First-principles data

r2SCAN ΔSCF on r2SCAN+rVV10 geometries predicts that an I atom (in HHfI2O; bonded to Hf) of the adsorbed product of the step O-HfI3* + H2O → O-HfI2(OH)* + HI (earlier: HfI4 binds at O-H and loses I as HI) on hydroxylated (-111) surface of monoclinic HfO2 with 2.3 terminal and 2.3 bridging OH groups per nm² (at a coverage of 0.76/nm²) (remark: not checked against measurements; the product may have lower forms) has a ΔBE(I 3d5/2) vs. I bonded to Hf in HfI4(g) of -1.93 eV, an initial-state component of the I 3d5/2 binding energy shift with respect to I bound to Hf in gaseous HfI4 of -1.21 eV and an I 3d5/2 final-state shift (screening part only) vs. Hf-bonded I in HfI4(g) of -0.72 eV.
DFT-r2SCAN predicts that a Zn atom (bonded to 4 O at 1.93 to 2.04 Å) in amorphous 1:3:6 indium-gallium-zinc oxide (defect-free quenched configuration #1) (remark: such values missed their lab check; a learned potential made the glass) has a ⁶⁷Zn quadrupolar coupling constant C_Q of -15.0 MHz and a η (EFG) of 0.60.
ωB97X-D3(BJ) predicts that gaseous Cu(CNMe)⁺ (singlet, cation of: (methyl isocyanide)copper) has a distance between the central Cu atom and a coordinating C atom of 1.898 angstrom.
PBE0-D3(BJ)//ωB97X-D3(BJ) predicts that the gas-phase dissociative ionization e⁻ + Hf(OMe)3 → Hf(OMe)2⁺ + OCH3 + 2 e⁻ (remark: not checked against measurements) has a 0 K thermochemical limit for the reaction of 10.85 eV.
PBE0-D3(BJ)//ωB97X-D3(BJ) gives the gas-phase dissociative electron attachment e⁻ + HfMe(OMe) → HfMe⁻ + OCH3 (remark: not checked against measurements) a 0 K thermochemical limit for the reaction of 4.77 eV.
LAK ΔSCF on r2SCAN geometries gives an In atom (neighbours O at 2.07, 2.12, 2.15 and 2.28 Å; H at 1.89 Å; nearest metal Ga at 3.14 Å; 1.89 Å from the defect) at interstitial H (charge -1; as H on metal; nearest metals In at 1.9 Å, In at 2.0 Å, Ga at 3.2 Å, Ga at 3.3 Å and Ga at 3.4 Å) in amorphous-phase InGaZnO4 (remark: not checked against measurements; a learned potential made the glass; usually not the lowest form at this charge; includes a lasting rearrangement of the glass; without the cell's charged background, about 0.2 eV higher per unit of positive charge) an In 3d core-level binding energy shift relative to the In average in the defect-free film of 0.23 eV.
r2SCAN+rVV10 gives Y-doped wurtzite Al0.67Sc0.33N with Y on 16.7% of cation sites ((0001) film, equibiaxial strain +2%, one SQS realization, cell contents Al24Sc16Y8N48) (remark: this method missed its lab check) an ordinary component of the high-frequency dielectric tensor, E ⊥ c of 5.46 and an optical dielectric constant along the c-axis of 5.73.
ωB97M-V/SMD//B3LYP-D4 gives the reaction of Ti(OH)2(OOH)(NHTi(OH)3) with H3PO4 in water to give Ti(OH)2(OOH)(OP(O)(OH)2) and Ti(OH)3(NH2) (purely implicit solvation in pure water, undissociated molecules at 1 M) (remark: checked against only a few measurements) a change in Gibbs energy on reaction at 25 °C of -74.1 kJ mol⁻¹ and an electronic energy of reaction of -77.5 kJ mol⁻¹.
r2SCAN-D4//ωB97X-D3(BJ) gives gaseous Si(NH2)(OMe) (name: amido(methoxo)silicon) (remark: not checked against measurements) an ionisation energy (vertical) of 8.61 eV and an AIE of 8.08 eV.
CCSD(T)//ωB97X-D3(BJ) predicts that gaseous GaF (name: gallium monofluoride) has an ionisation energy (vertical) of 10.73 eV.
DFT-r2SCAN gives a Zn atom (bonded to 4 O at 1.89 to 2.01 Å) in amorphous 2:1:2 indium-gallium-zinc oxide (defect-free quenched configuration #1) (remark: such values missed their lab check; a learned potential made the glass) a ⁶⁷Zn quadrupolar coupling constant C_Q of 25.3 MHz and a η (EFG) of 0.83.
harmonic transition-state theory on r2SCAN+rVV10//rev-vdW-DF2 predicts that the reaction SiHCl2* → SiHCl* + Cl* on Si-terminated ZrSi2(021) (axes c < a < b) (remark: the same calculation in rev-vdW-DF2 missed its lab check on barriers) has a log10 of the forward rate constant in s⁻¹ at 200 °C of 7.7, a log10 of the forward rate constant in s⁻¹ at 300 °C of 8.5, a log10 of the forward rate constant in s⁻¹ at 400 °C of 9.0 and a log₁₀(k_−1/s⁻¹), reverse step, per site with θ = 1 for each reacting adsorbate, T = 300 °C of 2.4.